Simulation summary

compound & space group & theory & incompressibility [GPa] \\
\hline
ordered Mg₀.₄Cd₀.₆Se₀.₂Te₀.₈ & Cm & SevenNet-l3i5 (machine-learned potential) & 35 \\
luzonite-type In₀.₂₅Ga₀.₇₅P & - & PET-OMat-S (machine-learned potential) & 69 \\
ScTiAl₂O₆ & R3 & MACE-MPA-0 (machine-learned potential) & 184 \\
B2NP & R3m & DFT-PBE & 213 \\
Ca₂TiSnO₆ & P4/mmm & MACE-MPA-0+D3(BJ) (machine-learned potential) & 178 \\
Mg₃AlBS₆ & Pmn2₁ & PET-MAD-S 1.6 (machine-learned potential) & 53 \\
ordered YSc₀.₅In₀.₅N₂ & R-3m & DFT-PBE & 168 \\
Ti₂MnCo & P4/mmm & DFT-PBEsol & 199 \\
PdNiIn3 & P3m1 & DFT-PBEsol & 110 \\
ordered Mg₀.₅Zn₀.₅Sn₀.₅Si₀.₅O₃ & R3 & DFT-PBE & 103 \\
SiC₃O₈ & C2 & MACE-MPA-0 (machine-learned potential) & 79 \\
Al2PAs & R3m & PBE+D3(BJ) & 80 \\